Computed values

Bi2CaO4 [C2/m, no. 12]
functional: DFT-LDA
volume: 16.7 Å³ per atom